DFT results

Pca2_1 HfO₂:(Gd,Sc) with 3.12% Gd and 3.12% Sc on the cation sublattice and 1.56% charge-compensating V_O on the O sublattice, zero stress, single Hf₃₀GdScO₆₃ SQS, lowest-energy unconstrained switching path found, 32 f.u. reversed; LDA (remark: not checked against measurements); barrier height for polarization switching 46.4 meV per formula unit
polar orthorhombic (Pca21) ZrO₂ with Y on 12.5% of the cation sites and Ta on 12.5% of the cation sites, stress-free, single Zr₂₄Y₄Ta₄O₆₄ special quasirandom structure, collective polarization reversal through the nonpolar tetragonal intermediate; PBEsol (remark: not checked against measurements); barrier height for polarization switching 31.5 meV per formula unit; reaction energy of polarization switching, E_final − E_initial, without dopant rearrangement -1.4 meV per formula unit; ferroelectric polarization Ps along c, half of the total reversal 2P_s 53.0 μC cm⁻²
silicon-doped ZrO₂ in the polar Pca2_1 phase, Si on 6.25% of cation sites, ε = +1% (biaxial), (111) film, Zr₃₀Si₂O₆₄ SQS supercell, uniform P reversal along the tetragonal-mediated path; PBEsol (remark: not checked against measurements; the polar phase is strongly distorted); barrier height for polarization switching 30.5 meV per formula unit; reaction energy of polarization switching, E_final − E_initial, without dopant rearrangement 15.8 meV per formula unit; ferroelectric polarization Ps along c, half of the total reversal 2P_s 42.2 μC cm⁻²
polar Pca2₁ phase of HfO₂ with 12.5 cat.% In and compensating vacancies on 3.12% of O sites, σ = 0, one Hf₂₈In₄O₆₂ SQS supercell, coherent polarization reversal with polar/spacer layer exchange; HSE06 on r2SCAN+rVV10 geometries (remark: not checked against measurements); barrier height for polarization switching 64.5 meV per formula unit
Al₀.₆₇Sc₀.₃₃N (wurtzite), La content 8.33% of cation sites, (0001) film biaxially strained by +1%, one Al₂₈Sc₁₆La₄N₄₈ SQS, P reversal in 48 f.u., lowest path found, path unconstrained; HSE06 on r2SCAN+rVV10 geometries (remark: not checked against measurements); barrier height for polarization switching 54.6 meV per formula unit
wurtzite AlN with Sc on 33.3% of the cation sites, with the dopants filling whole columns along c, stress-free, Al32Sc16N48 cell, lowest unconstrained path found for polarization reversal in 48 formula units; PBEsol (remark: not checked against measurements); barrier height for polarization switching 72.3 meV per formula unit
polar Pca2₁ phase of Hf₀.₅Zr₀.₅O₂ with 12.5 cat.% B and compensating vacancies on 3.12% of O sites, 0 GPa, one Hf₁₄Zr₁₄B₄O₆₂ quasirandom supercell, spatially uniform +P to −P switching, cross-plane oxygen motion through Pbcm; HSE06 on r2SCAN+rVV10 geometries (remark: not checked against measurements); barrier height for polarization switching 246.4 meV per formula unit
wurtzite GaN with Zn on 8.33% of the cation sites and Zr on 8.33% of the cation sites, stress-free, one quasi-random Ga40Zn4Zr4N48 cell, uniform polarization reversal through the layered hexagonal structure; r2SCAN (remark: not checked against measurements); barrier height for polarization switching 368.2 meV per formula unit; reaction energy of polarization switching, E_final − E_initial, without dopant rearrangement 0.4 meV per formula unit; ferroelectric polarization Ps along c, half of the total reversal 2P_s 126.2 μC cm⁻²
Al₀.₇₅Sc₀.₂₅N (wurtzite), Y content 8.33% of cation sites, Al₃₂Sc₁₂Y₄N₄₈ SQS (one configuration), (0001) film strained biaxially by +3%, homogeneous +P to -P or reverse switching through the layered hexagonal structure; HSE06 on r2SCAN+rVV10 geometries (remark: not checked against measurements); barrier height for polarization switching 109.3 meV per formula unit
wurtzite AlN with 33.3% Mg and 16.7% Ta on the cation sublattice, zero stress, single Al₂₄Mg₁₆Ta₈N₄₈ SQS, lowest-energy unconstrained switching path found, 48 f.u. reversed; r2SCAN (remark: not checked against measurements; the saddle is unconfirmed); barrier height for polarization switching 14.4 meV per formula unit
ZnO (wurtzite), Mg content 33.3% of cation sites, Zn₃₂Mg₁₆O₄₈ SQS (one configuration), (0001) film strained biaxially by +2%, homogeneous +P to -P or reverse switching through the layered hexagonal structure; LDA (remark: not checked against measurements); barrier height for polarization switching 106.7 meV per formula unit; reaction energy of polarization switching, E_final − E_initial, without dopant rearrangement -0.1 meV per formula unit
ZnO (wurtzite), Sr content 25% of cation sites, zero stress, single Zn₃₆Sr₁₂O₄₈ SQS, lowest-energy unconstrained switching path found, 48 f.u. reversed; PBEsol (remark: not checked against measurements); barrier height for polarization switching 32.9 meV per formula unit
polar Pca2₁ phase of ZrO₂ with 6.25 cat.% Y and compensating vacancies on 1.56% of O sites, (001) film biaxially strained by +1%, one Zr₃₀Y₂O₆₃ SQS, P reversal in 32 f.u., lowest path found, path unconstrained; HSE06 on r2SCAN+rVV10 geometries (remark: not checked against measurements); barrier height for polarization switching 10.0 meV per formula unit
Pca2_1 Hf₀.₅Zr₀.₅O₂:(Gd,Ce) with 6.25% Gd and 3.12% Ce on the cation sublattice and 1.56% charge-compensating V_O on the O sublattice, 0 GPa, one Zr₁₅Hf₁₄Gd₂CeO₆₃ quasirandom supercell, spatially uniform +P to −P switching, cross-plane oxygen motion through Pbcm; HSE06 on r2SCAN+rVV10 geometries (remark: not checked against measurements); barrier height for polarization switching 167.7 meV per formula unit
wurtzite AlN with Sc on 50% of the cation sites, stress-free, one quasi-random Al24Sc24N48 cell, uniform polarization reversal through the layered hexagonal structure; r2SCAN+rVV10 (remark: not checked against measurements); barrier height for polarization switching 17.1 meV per formula unit; reaction energy of polarization switching, E_final − E_initial, without dopant rearrangement 2.0 meV per formula unit
Si-doped wurtzite AlN with Si on 18.8% of cation sites and charge-compensating vacancies on 6.25% of cation sites, zero stress, single Al₃₆Si₉N₄₈ SQS, lowest-energy unconstrained switching path found, 48 f.u. reversed; HSE06 on r2SCAN+rVV10 geometries (remark: not checked against measurements); barrier height for polarization switching 75.7 meV per formula unit
cation–anion codoped Pca2₁ HfO₂ (Ta on 12.5% of cation sites, N on 6.25% of anion sites), σ = 0, one Hf₂₈Ta₄O₆₀N₄ SQS supercell, coherent polarization reversal with polar/spacer layer exchange; HSE06 on r2SCAN+rVV10 geometries (remark: not checked against measurements; may be too low, as this method's own top may lie elsewhere); barrier height for polarization switching 55.8 meV per formula unit
polar Pca2₁ phase of ZrO₂ with 3.12 cat.% Mg and compensating vacancies on 1.56% of O sites, σ = 0, one Zr₃₁MgO₆₃ SQS supercell, coherent polarization reversal with polar/spacer layer exchange; r2SCAN+rVV10 (remark: not checked against measurements); barrier height for polarization switching 41.2 meV per formula unit; reaction energy of polarization switching, E_final − E_initial, without dopant rearrangement 19.1 meV per formula unit; ferroelectric polarization Ps along c, half of the total reversal 2P_s 50.1 μC cm⁻²
polar orthorhombic (Pca21) ZrO2 with Ce on 6.25% of the cation sites, (111) film at +3% biaxial strain, one quasi-random Zr30Ce2O64 cell, uniform polarization reversal through the tetragonal structure; PBEsol (remark: not checked against measurements; probably an upper bound; the tetragonal structure is distorted); barrier height for polarization switching 8.8 meV per formula unit
cation–anion codoped Pca2₁ HfO₂ (Ta on 6.25% of cation sites, N on 3.12% of anion sites), σ = 0, one Hf₃₀Ta₂O₆₂N₂ SQS supercell, coherent polarization reversal with polar/spacer layer exchange; r2SCAN (remark: not checked against measurements); barrier height for polarization switching 56.1 meV per formula unit; reaction energy of polarization switching, E_final − E_initial, without dopant rearrangement 8.4 meV per formula unit; ferroelectric polarization Ps along c, half of the total reversal 2P_s 52.6 μC cm⁻²
polar o-phase HfO₂ with Zr replacing 75% of the cations plane by plane, in adjacent cation planes normal to its b axis, no applied stress, Zr₂₄Hf₈O₆₄ supercell, polarization reversed uniformly by way of the tetragonal phase; r2SCAN (remark: not checked against measurements); barrier height for polarization switching 50.8 meV per formula unit; reaction energy of polarization switching, E_final − E_initial, without dopant rearrangement -0.1 meV per formula unit; ferroelectric polarization Ps along c, half of the total reversal 2P_s 51.9 μC cm⁻²
polar orthorhombic (Pca21) HfO2 with Ce on 12.5% of the cation sites, with the dopants filling adjacent cation planes in turn, normal to the polar phase's b axis, stress-free, Hf28Ce4O64 cell, uniform polarization reversal with the polar and spacer layers swapping roles; HSE06 on r2SCAN+rVV10 geometries (remark: not checked against measurements; may be too low, as this method's own top may lie elsewhere; another path to the same state is lower); barrier height for polarization switching 30.1 meV per formula unit
wurtzite GaN with Ca on 12.5% of the cation sites and Hf on 12.5% of the cation sites, stress-free, one quasi-random Ga36Ca6Hf6N48 cell, lowest unconstrained path found for polarization reversal in 48 formula units; r2SCAN+rVV10 (remark: not checked against measurements); barrier height for polarization switching 75.2 meV per formula unit
AlN (wurtzite), La content 16.7% of cation sites, Al₄₀La₈N₄₈ SQS (one configuration), (0001) film strained biaxially by +3%, homogeneous +P to -P or reverse switching through the layered hexagonal structure; LDA (remark: not checked against measurements); barrier height for polarization switching 273.5 meV per formula unit; reaction energy of polarization switching, E_final − E_initial, without dopant rearrangement 9.0 meV per formula unit; ferroelectric polarization Ps along c, half of the total reversal 2P_s 109.2 μC cm⁻²
wurtzite Al0.67Sc0.33N with La on 16.7% of the cation sites, (0001) film at +3% biaxial strain, one quasi-random Al24Sc16La8N48 cell, lowest unconstrained path found for polarization reversal in 48 formula units; HSE06 on r2SCAN+rVV10 geometries (remark: not checked against measurements); barrier height for polarization switching 20.1 meV per formula unit
polar o-phase HfO₂ with Zr replacing 25% of the cations plane by plane, in adjacent cation planes normal to its b axis, free of stress, Hf₂₄Zr₈O₆₄ per cell, easiest unconstrained route found for 180° polarization switching in 32 formula units; LDA (remark: not checked against measurements); barrier height for polarization switching 60.7 meV per formula unit
wurtzite AlN with 8.33% Ca and 4.17% Ta on the cation sublattice, stress-free, single Al₄₂Ca₄Ta₂N₄₈ special quasirandom structure, collective polarization reversal through the hexagonal-BN-like intermediate; LDA (remark: not checked against measurements); barrier height for polarization switching 148.3 meV per formula unit; reaction energy of polarization switching, E_final − E_initial, without dopant rearrangement 2.9 meV per formula unit; ferroelectric polarization Ps along c, half of the total reversal 2P_s 126.4 μC cm⁻²
polar Pca2₁ phase of Hf₀.₅Zr₀.₅O₂ with 6.25 cat.% Ga and compensating vacancies on 1.56% of O sites, uniform cation-plane-crossing switching path through Pbcm (oxygen crosses), (001) film, ε_biax = -2%, one quasirandom Hf₁₅Zr₁₅Ga₂O₆₃ cell; LDA (remark: not checked against measurements); barrier height for polarization switching 120.2 meV per formula unit; reaction energy of polarization switching, E_final − E_initial, without dopant rearrangement 9.2 meV per formula unit; ferroelectric polarization Ps along c, half of the total reversal 2P_s 70.8 μC cm⁻²
polar orthorhombic (Pca21) Hf0.5Zr0.5O2 with Ti on 12.5% of the cation sites, stress-free, one quasi-random Hf14Zr14Ti4O64 cell, uniform polarization reversal through the tetragonal structure; LDA (remark: not checked against measurements; the tetragonal structure is distorted); barrier height for polarization switching 56.2 meV per formula unit; reaction energy of polarization switching, E_final − E_initial, without dopant rearrangement 2.3 meV per formula unit; ferroelectric polarization Ps along c, half of the total reversal 2P_s 58.2 μC cm⁻²
polar Pca2₁ phase of Hf₀.₅Zr₀.₅O₂ with 6.25 cat.% Yb and compensating vacancies on 1.56% of O sites, σ = 0, one Hf₁₅Zr₁₅Yb₂O₆₃ SQS supercell, coherent polarization reversal with polar/spacer layer exchange; r2SCAN (remark: not checked against measurements); barrier height for polarization switching 49.0 meV per formula unit; reaction energy of polarization switching, E_final − E_initial, without dopant rearrangement 14.1 meV per formula unit; ferroelectric polarization Ps along c, half of the total reversal 2P_s 47.3 μC cm⁻²
Pca2_1 Hf₀.₅Zr₀.₅O₂:(Y,Sc) with 3.12% Y and 3.12% Sc on the cation sublattice and 1.56% charge-compensating V_O on the O sublattice, 0 GPa, one Hf₁₅Zr₁₅YScO₆₃ quasirandom supercell, spatially uniform +P to −P switching, cross-plane oxygen motion through Pbcm; HSE06 on r2SCAN+rVV10 geometries (remark: not checked against measurements); barrier height for polarization switching 178.3 meV per formula unit
polar orthorhombic (Pca21) HfO2 with Si on 6.25% of the cation sites and uncompensated vacancies on 3.12% of the O sites, stress-free, one quasi-random Hf30Si2O62 cell, uniform polarization reversal with the polar and spacer layers swapping roles; r2SCAN+rVV10 (remark: not checked against measurements); barrier height for polarization switching 66.4 meV per formula unit; reaction energy of polarization switching, E_final − E_initial, without dopant rearrangement 51.4 meV per formula unit; ferroelectric polarization Ps along c, half of the total reversal 2P_s 42.5 μC cm⁻²